First-principles data

We ran r2SCAN+rVV10 on the reaction Cl* + H* → HCl(g) (recombinative desorption) at the two atoms of one dimer (Si-Cl and Si-H) on otherwise H-terminated Si(001)-2×1 with −1.5% in-plane strain (surface supercell of 2.29 nm²) (remark: not checked against measurements) and found that its energy change of reaction, final state = separated products is 3.07 eV, its reaction energy to the adsorbed products, before desorption is 2.80 eV and its desorption energy of the gaseous product is 0.27 eV.
When Cl–H bond cleavage in adsorbed HCl, leaving Cl* and H*, on Al3Ti(110) with Al termination is calculated with rev-vdW-DF2 (remark: not checked against measurements), the ΔrE for separately adsorbed species is -1.32 eV.
When *N2H4 + *Cl → *NH2NH + *HCl on W(110) is calculated with optB88-vdW//rev-vdW-DF2 (remark: not checked against measurements), the ΔrE for separately adsorbed species is 1.01 eV.
We ran optB88-vdW//rev-vdW-DF2 on *SiHOC(CF3)(CHC(CF3)(O)) dissociation to *hfac + *SiH on Rh(211) (hfac: hexafluoroacetylacetonate) (remark: not checked against measurements) and found that its ΔrE for separately adsorbed species is -0.32 eV.
When the reaction B2* → 2 B* on Al-terminated Al3Ta(110) is calculated with optB88-vdW//rev-vdW-DF2 (remark: not checked against measurements), the ΔrE for separately adsorbed species is 1.65 eV.
We ran RPBE//rev-vdW-DF2 on the reaction SiH2OC(CH3)(CHC(CH3)(O))* → acac* + SiH2* on Ru(0001) (acac: acetylacetonate) (remark: not checked against measurements) and found that its ΔrE for separately adsorbed species is -0.10 eV.
We ran RPBE//r2SCAN+rVV10 on the etch step *NbO + *F → NbOF(g) (the Nb is an adatom, and takes F from the terrace) on Nb(110) with 0.8 F per nm² on its terrace (1.23 nm² cell) (remark: not checked against measurements; its electronic state is in doubt; the open-shell product is less sure) and found that its ΔE_rxn including desorption of the products is 3.71 eV.
When CHCHCCHCHC(a) → CCHCHC(a) + C2H2(a) on the cobalt (0001) surface is calculated with optB88-vdW//rev-vdW-DF2 (remark: not checked against measurements), the ΔrE for separately adsorbed species is -0.21 eV.
When the bond scission of adsorbed CCHCHCHCHC that gives CHCHCHC* and CHC* on the Si-terminated (110) surface of Mo3Si is calculated with rev-vdW-DF2 (remark: not checked against measurements), the ΔrE for separately adsorbed species is 0.25 eV.
We ran r2SCAN+rVV10//rev-vdW-DF2 on the reaction Al(CH3)2F* → Al(CH3)F* + CH3* on Mo(321) (remark: this method puts whole depositions too far uphill) and found that its ΔrE for separately adsorbed species is -0.65 eV.
When the reaction O-H* + Hf(NO3)4 → O-Hf(NO3)3* + HNO3 on hydroxylated m-ZrO2(-111), bridging OH coverage 4.5 nm⁻² (supercell area of 1.33 nm²) is calculated with r2SCAN+rVV10 (remark: not checked against measurements), the ΔE_rxn (separated reactants → adsorbed products) is -2.08 eV, the reaction energy between isolated reactants and isolated products is -1.03 eV, the ΔE, separated reactants → separated products, annealed surface is -1.53 eV and the desorption energy of the gaseous by-product is 1.05 eV.
We ran r2SCAN+rVV10//rev-vdW-DF2 on SiI2OC(CH3)(CHC(CH3)(O))* → SiIOC(CH3)(CHC(CH3)(O))* + I* on Si-terminated CoSi2(111) (remark: not checked against measurements) and found that its ΔrE for separately adsorbed species is -0.35 eV.